Calculated properties

PBEsol predicts that AuInTe2 [P1] (under biaxial strain of -1.6% in the (001) plane) (remark: without LO-TO splitting) has a highest Γ-point phonon frequency of 184 cm⁻¹.

r2SCAN gives In6AsP3Sb2 [P1] (remark: without LO-TO splitting) a highest Γ-point phonon frequency of 314 cm⁻¹.

PBEsol gives Pt3CdO6 [Cmmm] (remark: without LO-TO splitting) a highest Γ-point phonon frequency of 687 cm⁻¹.

PBEsol gives potassium nitrate-III (remark: without LO-TO splitting) a highest Γ-point phonon frequency of 1380 cm⁻¹.

PBEsol gives In3Al2P2Sb3 [R3m] (at the lattice parameters of In3Al2As2Sb3) (remark: without LO-TO splitting) a highest Γ-point phonon frequency of 391 cm⁻¹.

PBEsol gives Al5P3Sb2 [R3m] (-4.5% (10-10) biaxial strain, out-of-plane dimension fixed) (remark: without LO-TO splitting) a highest Γ-point phonon frequency of 479 cm⁻¹.

PBEsol predicts that MgZnCd2Te4 [Cm] (+1.5% biaxial strain in the (010) plane) (remark: without LO-TO splitting) has a highest Γ-point phonon frequency of 252 cm⁻¹.

AM05 gives LaPdSi [P-6m2] (remark: without LO-TO splitting) a highest Γ-point phonon frequency of 309 cm⁻¹.

GFN1-xTB (tight binding) predicts that In6NP2As3 [P3m1] (remark: without LO-TO splitting) has a highest Γ-point phonon frequency of 441 cm⁻¹.

r2SCAN predicts that Zn4InGaO7 [P63/mmc] ([1-100] axis strained by +3%, remaining dimensions unchanged) (remark: without LO-TO splitting) has a highest Γ-point phonon frequency of 616 cm⁻¹.

MACE-MPA-0 (machine-learned potential) gives PdCu2 [C2/m] (+1.2% axial strain in the [100] direction) (remark: without LO-TO splitting) a highest Γ-point phonon frequency of 220 cm⁻¹.

SevenNet-0 (machine-learned potential) gives SrAg2Ga [R-3m] (remark: without LO-TO splitting) a highest Γ-point phonon frequency of 129 cm⁻¹.